First-principles data

With harmonic transition-state theory on optB88-vdW//rev-vdW-DF2, we obtain for the reaction SiHI2* → SiI2* + H* on Ni/Si-terminated NiSi(010) (axes b < a < c) (remark: the same calculation in rev-vdW-DF2 missed its lab check on barriers; a bond is so stretched that an adsorbate may be little more than its pieces; the barrier may be far too high, as the path may not begin at the reactant's lowest pose) a log10 of the forward rate constant in s⁻¹ (200 °C) of 9.6, a log10 of the forward rate constant in s⁻¹ (300 °C) of 10.2 and a log10 of the forward rate constant in s⁻¹ (400 °C) of 10.7.
With HSE, we obtain for an O vacancy near the interface of amorphous Al2O3 on amorphous InGaZn4O7 (0.1 Å into the amorphous Al2O3 from interface 1, total charge +1, reaction: H in the O vacancy → the vacancy + H on a nearby anion) (remark: one path at one site in one model; not checked against measurements) a forward barrier of 1.52 eV, a reverse barrier of 0.99 eV and a reaction energy (final less initial state) of 0.53 eV.
Calculations on the complex formed by Zn at a substitutional site and C at a substitutional site (Zn_Si–C_Si) in Si-I (charge 0, spin 1, about C3v symmetry, nucleus: Si with 4 Si at 2.36 Å, 5.95 Å from the atom with the most spin, mean of 6 alike) with r2SCAN on HSE06 geometries yield a net spin on the atom (in its Voronoi cell) of 0.016 electrons.
With LC-ωPBE-D3(BJ)/SMD//B3LYP-D4, we obtain for the wet-etch reaction in which liquid water breaks the Ge-Ge bond of germanium modeled as a GeH(GeH3)F-GeH3 cluster (in neat water with 3 additional explicit waters, associative route) (remark: this method missed its lab check) a Gibbs energy of the reactant complex relative to the separated reactants (25 °C) of 21.8 kJ/mol, a Gibbs energy of the first intermediate relative to the separated reactants (adduct, 25 °C) of 17.1 kJ/mol, a Gibbs energy of the second transition state relative to the separated reactants (Ge-Ge breaks and H transfer, 25 °C) of 152.0 kJ/mol, a Gibbs energy of the second intermediate relative to the separated reactants (with the bond broken and a new group on the center, 25 °C) of 149.8 kJ/mol and a Gibbs energy of the product complex relative to the separated reactants (25 °C) of 13.5 kJ/mol.
Calculations on an O atom (bonded to C, and to Hf of the surface; one of 2 alike) of intact adsorbed CO2 on clean m-HfO2(-111) (coverage = 0.76/nm2) with HSE06 ΔSCF on r2SCAN+rVV10 geometries (remark: not checked against measurements) yield a core-level O 1s binding-energy shift (relative to O bonded to C in gaseous CO2) of -4.69 eV.
With HSE06 on r2SCAN geometries, we obtain for a Ga atom (bonded to 4 O at 1.82 to 1.94 Å) in a-InGaZnO4 (low density, 4.75 g/cc) (defect-free, melt-quenched sample 8) (remark: such values missed their lab check; a learned potential made the glass) a quadrupole coupling C_Q of ⁷¹Ga of -25.8 MHz.
With LC-ωPBE-D3(BJ)/SMD//B3LYP-D4, we obtain for aqueous Sc-N scission with HCl as the etching species (Sc(OH)2(H2O)-NHSc(OH)2(H2O) cluster for ScN) (extra explicit H2O: 3, etchant: 1 mol/L, preassociated, pathway: metal binds incoming ligand first) (remark: this method missed its lab check; the change with temperature is unreliable; the metal has fewer neighbors than in many solids, so may react far more easily than its film; the metal may hold too few waters; ωB97M-V's barriers on metals are below measured ones; forms with a further bridge, which can be much lower, were left out) a log10 of the Eyring rate per bond in s⁻¹ (80 °C, 1 mol/L of preassociated etchant) of 3.5.
Calculations on the gas-phase reaction SiCl(CH3)3 + Si(OH)(OSiH3)3 → Si(OH)(CH3)3 + SiCl(OSiH3)3 (second reactant: a molecular model of a lone silanol; surface modeled: silica) with ωB97M-V//ωB97X-D3(BJ) yield a Eckart tunneling factor at the highest transition state (100 °C) of 1, a Eckart tunneling factor at the highest transition state (200 °C) of 1, a Eckart tunneling factor at the highest transition state (300 °C) of 1 and a Eckart tunneling factor at the highest transition state (400 °C) of 1.
Calculations on a shorted capacitor of polar (Pca21) Hf0.5Zr0.5O2 (001) between Mo(110) electrodes (8 cation planes thick, ordered alloy, bcc Mo strained to fit the film, abrupt single-domain model, polarization counted from cubic fluorite, with Al in place of all the outermost cations and 1/2 O removed for each outermost cation at its top interface, polarized away from the top interface) with r2SCAN+rVV10 (remark: not checked against measurements) yield an out-of-plane polarization in the film's middle as a share of the bulk's of 77 %.
Calculations on Al(iBu)3 adsorbed on hydroxylated α-Al2O3(0001), with 15.3 bridging OH per nm² (adsorbed without dissociation, 0.73/nm²) with r2SCAN+rVV10 yield a net Bader charge on the adsorbate of 0.05 e and a vacuum level shift on adsorption of 0.78 eV.
With ωB97M-V//ωB97X-D3(BJ), we obtain for gas-phase W(C6H6)(CO)2 fragmentation yielding W(CO)2 and C6H6 (remark: not checked against measurements) a bond dissociation energy at 0 K of 3.55 eV.
Calculations on zb-GaN:Ca,Si with Ca on 8.33% and Si on 8.33% of cation sites (fully relaxed, single Ga40Ca4Si4N48 SQS) with r2SCAN+rVV10 yield an effective coordination number of Ga of 3.9, a mean bond length of Ga of 1.947 Å, an effective coordination number of Si of 3.9, a mean bond length of Si of 1.778 Å, an effective coordination number of Ca of 4.0 and a mean bond length of Ca of 2.230 Å.
With r2SCAN+rVV10 with HSE06 band edges, we obtain for Ge on Mo's site in 3R-MoS2 (R3m) (in the growth that favours it most, with chemical potentials relative to the elements of 0 eV for Ge and -1.77 eV for Mo) (remark: the defect may not keep this charge in a larger cell; an unsure finite-size correction; not checked against measurements) a formation energy with Fermi level at valence band top (charge -3) of 6.93 eV.
Calculations on the reaction [C11H19O2]* + Hf(NMe2)4 → NMe2* + [C11H19O2]Hf(NMe2)3* (Hf(NMe2)4 = tetrakis(dimethylamido)hafnium) at a full inhibitor layer of 2,2,6,6-tetramethyl-3,5-heptanedione (enol) (bound by Hthd → C11H19O2* + ½ H2; 1.3 per nm²) on bare Cu(111) (1.48 nm² cell, gas at 10 Pa) with transition-state theory on rev-vdW-DF2//r2SCAN+rVV10 (remark: not checked against measurements; a product has no bond to the surface, and might desorb; an unconfirmed saddle; with estimated vibrations) yield a log10 of the reverse rate constant in s⁻¹ (250 °C) of 5.5.
With ωB97M-V//ωB97X-D3(BJ), we obtain for the gas-phase dissociative electron attachment e⁻ + Mo(tBu)Cl5 → MoCl5 + tBu⁻ (remark: not checked against measurements; the neutral has a lower form) a thermochemical threshold energy at 0 K of 0.21 eV.
With r2SCAN on HSE06 geometries, we obtain for Zr on the Si site (Zr_Si) in alpha-quartz SiO2 (P3221) (charge -1, spin 1/2, about C2 symmetry, nucleus: Si with 4 O at 1.60 to 1.62 Å, 4.96 Å from the atom with the most spin, mean of 2 alike) (remark: a lower, rearranged state exists) a net spin on the atom (in its Voronoi cell) of 0.002 electrons.
With r2SCAN molecular dynamics, we obtain for one impact of a neutral 25 eV H atom on uncovered W(110) substrate (normal impact on a slab at 0 K, aimed 0.1 Å away from the topmost W, with a top W atom 0.10 Å off the incident axis and another W, 2.1 Å deep, 1.48 Å off it, signed depth from the topmost host atom, negative outward) (remark: one trajectory, not a mean; leaves out the loss to the electrons, which may be larger) a gain in potential energy (at 5.3 fs) of -2.24 eV, a gain in potential energy (at 6.1 fs) of -1.13 eV and a gain in potential energy (at 46.4 fs) of 0.34 eV.
With r²SCAN, we obtain for an O atom (bonded to 1 In and 3 Zn; 3.02 Å from the defect) at an O vacancy holding one H (charge +1; as H on metal; the missing O was bonded to 2 In and 2 Zn; nearest metals Zn at 1.9 Å, In at 2.1 Å, In at 2.5 Å, Zn at 3.0 Å and Ga at 3.4 Å) in amorphous In-Ga-Zn oxide (In:Ga:Zn = 1:1:2) (remark: not checked against measurements; a learned potential made the glass; without the cell's charged background, about 0.2 eV higher per unit of positive charge; with the core hole its sign may differ) an initial-state O 1s binding-energy shift (relative to its element's mean in the defect-free film) of 0.44 eV and an initial-state O 1s binding-energy shift (relative to the same atom without the defect) of 0.02 eV.
With r2SCAN+rVV10 on r2SCAN geometries, we obtain for an interstitial metal atom, Ga, in a-SiN:H with hydrogen concentration of 20 at.% (total charge +2, EF halfway between the band edges, sample mean over cells with the metal at each cell's lowest-energy site) (remark: not checked against measurements; the glass is a bond-switching model; charge or spin leaves the guest in some cells; the guest binds to a flaw of the glass in some cells) a solution energy (against bulk Ga) of 3.07 eV and a solution energy (against a free Ga atom) of 0.04 eV.
With transition-state theory on HSE06-D3(BJ)//r2SCAN+rVV10, we obtain for the reaction O-H* + HfCl4 → O-HfCl3* + HCl at a full inhibitor layer of acetylacetone (enol) (bound by Hacac + OH* → C5H7O2* + H2O; 3.1 per nm²), less one molecule per cell, on amorphous Ta2O5 surface bearing 4.7 OH groups per nm² (1.27 nm² supercell, gas pressure 10 Pa) (remark: not checked against measurements; from a constrained structure, not a true saddle; one patch of a glass that a learned potential made; the slab has a lower form; with estimated vibrations) a Arrhenius activation energy of the reaction from the adsorbed state (250 °C) of 0.84 eV, a log10 of the rate constant of the reaction from the adsorbed state in s⁻¹ (250 °C) of 5.0, a log10 of the reverse rate constant in s⁻¹ (250 °C) of 11.6 and a log10 of the reaction probability per collision (250 °C) of 0.0.
With B2GP-PLYP-D3(BJ)//ωB97X-D3(BJ), we obtain for the gas-phase dissociative ionization e⁻ + InH2(OH2) → InH2⁺ + H2O + 2 e⁻ (remark: not checked against measurements) a thermochemical threshold energy at 0 K of 6.98 eV.
Calculations on the reaction AsH* → As* + H* (decomposition of an adsorbed fragment; the group's H moves to a surface Ge atom that is two bonds from its site) bridging the two atoms of one dimer (Ge and Ge) on otherwise clean Si(001)-2×1, with its top layer of Ge (slab area 2.36 nm² per cell) with transition-state theory on rev-vdW-DF2//r2SCAN+rVV10 (remark: r2SCAN+rVV10 missed its lab check on barriers) yield a log10 of the rate constant of crossing the barrier in s⁻¹ (400 °C) of 5.2, a log10 of the rate constant of crossing the barrier in s⁻¹ (600 °C) of 6.9, a log10 of the rate constant of crossing the barrier in s⁻¹ (800 °C) of 8.1 and a log10 of the rate constant of crossing the barrier in s⁻¹ (1000 °C) of 8.8.
Calculations on the aqueous wet-etch step in which water breaks the Ge-H bond of the germanium model cluster GeH(GeH3)F-H (in neat water with 3 additional explicit waters, associative route) with ωB97M-V/C-PCM//B3LYP-D4 (remark: this method missed its lab check; the change with temperature is unreliable; ωB97M-V's barriers for Ge and SiGe are far above those from measured etch rates) yield a log10 of the Eyring rate per bond in s⁻¹ (80 °C, in pure water) of -10.7 and a log10 of the Eyring rate per bond in s⁻¹ (160 °C, in pure water) of -8.0.
Calculations on Ir(PF3)4 adsorbed on IrAl(110) exposing both Al and Ir atoms with rev-vdW-DF2 (remark: this method missed its lab check; some starts fell apart, so it may be short-lived) yield a formation energy (against Ir(s), HF(g), PH3(g) and H2(g)) of -8.76 eV.
With optB88-vdW//rev-vdW-DF2, we obtain for the surface reaction HCOOH_ads → HCOO_ads + H_ads on single-crystal Mo(110) (remark: not checked against measurements) a reaction energy (each species adsorbed separately) of -1.11 eV.
Calculations on gaseous C6H20N4Si (SMILES CN(C)N[Si](C)(C)NN(C)C) (from the crystal with space group P-1, 2 formula units per primitive cell) with rev-vdW-DF2 yield a dipole moment of 0.70 D, a lowest harmonic wavenumber of 8 cm-1, a mean Si-N bond length of 1.735 Å and a mean Si-C bond length of 1.874 Å.
With harmonic transition-state theory on rev-vdW-DF2, we obtain for loss of one I atom from adsorbed AlI2 to the surface, forming AlI* and I*, on Al-terminated Al3Ta(110) (remark: this method missed its lab check on barriers) a log10 of the forward rate constant in s⁻¹ (200 °C) of 8.8, a log10 of the forward rate constant in s⁻¹ (300 °C) of 9.4 and a log10 of the forward rate constant in s⁻¹ (400 °C) of 9.8.
With harmonic transition-state theory on optB88-vdW//rev-vdW-DF2, we obtain for the elementary step CHNC(CH3)NC* + O* → CNC(CH3)NC* + OH* on Ni(111) (remark: the same calculation in rev-vdW-DF2 missed its lab check on barriers) a log10 of the forward rate constant in s⁻¹ (200 °C, per site at unit coverages) of 3.7, a log10 of the forward rate constant in s⁻¹ (300 °C, per site at unit coverages) of 5.6, a log10 of the forward rate constant in s⁻¹ (400 °C, per site at unit coverages) of 6.8 and a log10 of the backward rate constant in s⁻¹ (300 °C, per site at unit coverages) of 0.1.
With r2SCAN+rVV10, we obtain for one H2 molecule in amorphous silicon oxycarbide with 9% C and no H (modelled as Si42C10O64) (at one cell's bottleneck, in a ring of 12 Si, 1 C and 11 O atoms, centred 2.84 Å from the nearest atom of the undisturbed glass, closest contact H to O 2.49 Å) (remark: not checked against measurements; the glass is a bond-switching model) a barrier to permeation (highest point of the easiest path through the glass, relative to the free gas) of -0.06 eV, a barrier to diffusion (highest point of the easiest path through the glass, relative to the lowest site) of 0.07 eV and a zero-point correction to the barrier to permeation of 0.06 eV.
Calculations on a free-standing (110) slab, 1.82 nm thick, of NiAl (Pm-3m) (9-atomic-layer slab, ordered N adsorption on the top side at a coverage of 8.6 × 10¹⁴ atoms/cm²) with RPBE on rescaled r2SCAN geometries (remark: this method missed its lab check on elements' work functions) yield a work function (mean of the top and bottom faces) of 5.14 eV.
With scalar-relativistic r2SCAN, we obtain for an isolated neutral F–Pb atom pair (lowest-energy state found, separate α and β spatial orbitals) a net number of unpaired spins (0.25 Å apart) of 3, a net number of unpaired spins (0.3 Å apart) of 3, a net number of unpaired spins (0.4 Å apart) of 3, a net number of unpaired spins (0.45 Å apart) of 3, a net number of unpaired spins (0.5 Å apart) of 3 and a net number of unpaired spins (0.6 Å apart) of 3.
Calculations on a Cl atom (in Cl4Mo; bonded to Mo, and to Al and Ru of the surface) of reacted MoCl5 (split into Cl4Mo (on Al and Ru) and Cl (on Al and Ru)) on clean RuAl(110) (coverage = 1.00/nm2) with PBEsol ΔSCF on r2SCAN+rVV10 geometries (remark: its lab check passed, but had no case like this; other products may be lower) yield a core-level Cl 2p3/2 binding energy (from the Fermi level, calibrated to one measured line) of 198.85 eV.